Calculations on the (100) facet of Ca<sub>4</sub>Zn<sub>3</sub>In in I4/mmm, No. 139 (film 7.8 angstroms in thickness) with DFT (LDA) (remark: doubtful: it includes the strain energy of another functional's geometry) yield a surface energy of 0.99 J/m2.
Calculations on the (110) surface of WVO4 in I41md (4.7 Å film) with DFT-PBEsol yield an electron affinity of 5.15 eV.
With PET-OMat-S (machine-learned potential), we obtain for In<sub>Al</sub> in SrNi<sub>3</sub>Al<sub>2</sub> in P6/mmm, No. 191 (1-in-12 replacement) a substitution energy of 0.91 eV.
With DFT (LDA), we obtain for P<sub>Te</sub> (site 2 of 4) in Cd<sub>5</sub>Hg<sub>3</sub>Se<sub>2</sub>Te<sub>6</sub> in Pmm2, No. 25 (1-in-12 replacement) (remark: doubtful: it includes the strain energy of another functional's geometry) a substitution energy of 1.24 eV.
With r²SCAN+D4, we obtain for the (010) facet of In<sub>3</sub>B<sub>2</sub>PAs<sub>4</sub> in Imm2, No. 44 (film 7.6 angstroms in thickness) a density of states within about 0.2 eV of the Fermi level of 0.132 states/eV per atom.
With optPBE-vdW, we obtain for the (010) surface of Ti2VSi2Ge in Cmmm (12.8 Å film) a density of states within about 0.2 eV of the Fermi level of 0.654 states/eV per atom.
With DFT (r2SCAN), we obtain for Ru2Cu3Al5 in C2/m a formation energy of -0.42 eV/atom.
Calculations on the (110) facet of Nb<sub>5</sub>Pd<sub>4</sub>Au in P4/mmm, No. 123 (film 5.9 angstroms in thickness) with hybrid DFT (HSE06) yield a work function of 4.21 eV.
Calculations on KH3Cu2S2O10 in C2/m with AM05 yield a largest spin moment on one atom of 0.599 μB.
Calculations on the (110) facet of Cr<sub>3</sub>CAs in Cmcm, No. 63 (film 8.4 angstroms in thickness) with DFT-PBEsol (remark: not the ground state; doubtful) yield a surface energy of 2.13 J/m2.
With DFT (LDA), we obtain for V<sub>2</sub>Al<sub>3</sub> in C2/m, No. 12 a density of states within about 0.4 eV of the Fermi level of 0.513 states/eV per atom.
Calculations on Mg<sub>Cd</sub> in CdHg<sub>2</sub>STe<sub>2</sub> in Cm, No. 8 (1-in-6 replacement) with hybrid DFT (HSE06) (remark: doubtful: it includes the strain energy of another functional's geometry) yield a substitution energy of -1.19 eV.